DFT results

Within HSE06, monoclinic Ca2AlSn3Ge4 (Cm) (remark: doubtful: the cell and its end members may not have kept one structure) is found to have a mixing energy relative to CaAl2Ge2 and CaSn2Ge2 in the P-3m1 structure of 33.06 meV per atom.
Within PBEsol, tetragonal Ti4NiCu (P4/mmm) is found to have a lowest zone-centre optic mode frequency (negative when imaginary) of 113.0 1/cm, a 300 K lattice-scattering resistivity in the basal plane of 23.00 micro-ohm cm, a c-axis resistivity due to electron-phonon scattering at 300 K of 43.39 micro-ohm cm, a λep of 0.352 and an electron MFP at 300 K of 6.604 nm.
Within PBEsol, monoclinic In5N2PAs2 (Cm) is found to have an atomic volume of 21.7 A^3/atom.
hexagonal ScHfSnN (P63mc) was studied in PBEsol, where its DOS near EF (about ±0.2 eV) equals 0.393 states/eV per atom, its arithmetic mean of the Voigt and Reuss shear moduli equals 84.51 GPa, its E_VRH equals 210.8 GPa, its elastic stiffness constant C11 equals 243.1 GPa, its elastic stiffness constant C12 equals 68.05 GPa and its elastic stiffness constant C13 equals 97.56 GPa.
Within MACE-MPA-0+D3(BJ) (machine-learned potential), tetragonal NaAgAl2S4 (I-4) is found to have a bulk modulus B of 54 GPa.
rhombohedral PdNi2Sn4 (R-3m) (at a pressure of 8 GPa) was studied in BLYP, where its DOS near EF (about ±0.2 eV) equals 0.325 states/eV per atom.
Within BEEF-vdW, tetragonal ordered TiGe0.5Si1.5 (P4/mmm) is found to have a calculated electronic band gap of 0.00 eV.
Within PBEsol, CdZn2Se3 (P3m1) (remark: without LO-TO splitting) is found to have a highest Γ-point phonon frequency of 226 1/cm.
Within HSE06, tetragonal ordered Ba0.5Ca0.5Si2 (I-4m2) (remark: doubtful: it includes the strain energy of another functional's geometry) is found to have a formation energy from the elements of -0.30 eV/atom.
Within vdW-DF3-opt2, rhombohedral TiCrC2 (R3m) is found to have a calculated electronic band gap of 0.00 eV.
Within SCAN, L12 AlCu3 (Pm-3m) (at 3 GPa) is found to have a DOS near EF (about ±0.2 eV) of 0.283 states/eV per atom and a ⟨vF⟩ of 11.24 10⁵ m/s.
Within optPBE-vdW, tetragonal LaCuN (P4/nmm) is found to have a calculated electronic band gap of 0.00 eV.
rhombohedral ZrGe4SiN8 (R3m) was studied in BLYP, where its calculated electronic band gap equals 1.45 eV.
Within r²SCAN+D3(BJ), alpha-selenium dioxide (shear strain of +0.75% between the [110] and [001] directions) (remark: without LO-TO splitting) is found to have a highest Γ-point phonon frequency of 943 1/cm.
rhombohedral BaB2PbO6 (R-3) (under biaxial strain of +3% in the (10-10) plane) was studied in DD-r²SCANH, where its calculated smallest direct gap equals 5.175 eV.
Within r2SCAN, monoclinic ordered Zr0.5Ti0.5Ge0.5Si1.5 (C2) is found to have a ρ(300 K) of 14.6 micro-ohm cm.
tetragonal ordered Sr0.5Ca0.5MoO4 (I-4) was studied in SG4, where its atomic volume equals 13.7 A^3/atom.
Within MS0, Rb3As (Fm-3m) is found to have an atomic volume of 38.7 A^3/atom.
Within PBEsol, orthorhombic K2PdO2 (Immm) is found to have a highest zone-center phonon frequency of the computed cell of 533.0 1/cm.
Within PET-OMat-S (machine-learned potential), ZnSnSb2 (P-4m2) is found to have an atomic volume of 32.8 A^3/atom.
Within BLYP, tetragonal Nb6Mn4AgPd (I4/mmm) (remark: doubtful: it includes the strain energy of another functional's geometry) is found to have a mixing energy relative to Nb3Mn2Pd and Nb3Mn2Ag in the P4/mmm structure of 4.744 meV per atom.
chalcostibite copper antimony disulfide (Pnma) (under uniaxial strain of +2.4% in the [100] direction) was studied in PBEsol, where its lowest zone-centre optic mode frequency (negative when imaginary) equals 32.74 1/cm.
Within PBEsol, defect chalcopyrite CdAl2Te4 (I-4) is found to have a formation energy from the elements of -0.41 eV/atom.
orthorhombic Ir2PtCu2Al3 (Cmm2) was studied in PET-MAD-S 1.6 (machine-learned potential), where its bulk modulus B equals 189 GPa.
Within PBEsol, monoclinic ordered In0.5Al0.25Ga0.25S (Cm) is found to have a longitudinal sound velocity vl (polycrystalline) of 3.967 km/s, a polycrystalline transverse sound velocity of 2.310 km/s and an elastic Debye temperature θD of 268.0 K.
orthorhombic Co2Ni2GaHg3 (Fmmm) was studied in MACE-MPA-0 (machine-learned potential), where its formation energy from the elements equals 0.26 eV/atom.
Within revTPSS, trigonal MgScZr (P3m1) (remark: doubtful) is found to have a ⟨vF⟩ of 1.986 10⁵ m/s.
orthorhombic Ta3TiW4 (Cmmm) was studied in LDA (remark: doubtful: it includes the strain energy of another functional's geometry), where its formation energy from the elements equals -0.04 eV/atom.
Within r²SCAN+SOC, tetragonal Zr4TiNb3Ge4 (I-42m) is found to have a formation energy from the elements of -0.78 eV/atom.
Within rSCAN, α-tungsten monoboride (I41/amd) (remark: doubtful: it includes the strain energy of another functional's geometry) is found to have a formation energy from the elements of -0.37 eV/atom. Measurements on it find a formation enthalpy of -63 kJ/mol (α, tetragonal Bg α-MoB-type, 298 K).
cubic NbFe5 (F-43m) (at a pressure of 6 GPa) was studied in WC, where its magnetic moment equals 1.53 μ_B/atom.
orthorhombic Hf2Mo2C3N (Pmmm) was studied in PBEsol, where its DOS near EF (about ±0.2 eV) equals 0.474 states/eV per atom, its arithmetic mean of the Voigt and Reuss shear moduli equals 162.7 GPa, its E_VRH equals 406.6 GPa, its Poisson's ratio (Voigt–Reuss–Hill average) equals 0.250, its longitudinal sound velocity vl (polycrystalline) equals 6.599 km/s and its polycrystalline transverse sound velocity equals 3.811 km/s.